| crystal | space group | system | method | remark | overall reaction energy per atom removed [eV] |
|---|---|---|---|---|---|
| bulk crystalline CuO | P21/c | etch reaction CuO(s) + 2 HCl(g) + NH3(g) → CuCl2(NH3)(g) + H2O(g) | RPBE//r2SCAN+rVV10 | only r2SCAN+rVV10 has a lab check's verdict; r2SCAN+rVV10 distorts this crystal's cell | -1.34 |